With HSE06, we obtain for the (10-11) surface plane of trigonal Ac2S2Te [#164] (d_slab = 11.1 Å) a conduction band minimum below the vacuum level of 1.5 eV.
Calculations on the (110) surface plane of half-Heusler ZrPdGe [#216] (d_slab = 10.8 Å) with HISS yield a conduction band minimum below the vacuum level of 3.9 eV.
Calculations on the (11-20) surface plane of hexagonal La2AsSb [#194] (d_slab = 11.0 Å) with HISS (remark: doubtful: this k-mesh is coarse for a metal) yield a conduction band minimum below the vacuum level of 3.6 eV.
Calculations on the (100) surface plane of orthorhombic tritin tetraoxide (Sn3O4) [#55] (d_slab = 10.9 Å) with r2SCAN yield a conduction band minimum below the vacuum level of 4.2 eV.
Calculations on the (0001) surface plane of rhombohedral MgMn2F6 [#148] (d_slab = 10.1 Å) with PBEsol yield a conduction band minimum below the vacuum level of 3.4 eV.
With r2SCAN, we obtain for the (100) surface plane of orthorhombic Ga2AlSb3 [#36] (d_slab = 19.4 Å) a conduction band minimum below the vacuum level of 3.8 eV.
With PBEsol, we obtain for the (10-10) surface plane of rhombohedral ZnPbF6 [#148] (d_slab = 7.6 Å) a conduction band minimum below the vacuum level of 7.8 eV.
Calculations on the (11-20) surface plane of trigonal PbCdSnS3 [#156] (d_slab = 8.1 Å) with r2SCAN+rVV10 yield a conduction band minimum below the vacuum level of 3.3 eV.
Calculations on the (001) surface plane of monoclinic yttrium disulfide (YS2) [#14] (d_slab = 3.9 Å) with TM yield a conduction band minimum below the vacuum level of 3.7 eV.
With PBEsol, we obtain for the (110) surface of SrCuTaS4 [P21/m] (9.2 Å film) a conduction band minimum below the vacuum level of 4.7 eV.
Calculations on the (001) surface plane of orthorhombic KSmF4 [#62] (d_slab = 7.7 Å) with HSE06 yield a conduction band minimum below the vacuum level of 2.2 eV.
Calculations on the (101) surface of rutile SnO2 [P42/mnm] (5.3 Å film) with TASK yield a conduction band minimum below the vacuum level of 5.4 eV. Experimentally, SnO2 (P42/mnm) has an electron affinity of 4.5 eV.